crystal	case	functional	remark	core-level C 1s binding-energy shift (relative to C bonded to 3 H and C in gaseous BuPO3H2) [eV]
(-111)-oriented monoclinic ZrO2 after surface hydroxylation (4.5 × 10¹⁴ OH/cm² in bridging sites)	C atom (bonded to 3 H and C) of intact adsorbed BuPO3H2, adsorbed at an areal density of 0.75/nm²	HSE06 ΔSCF on r2SCAN+rVV10 geometries	not checked against measurements; at best metastable, as a reacted form is lower	-0.48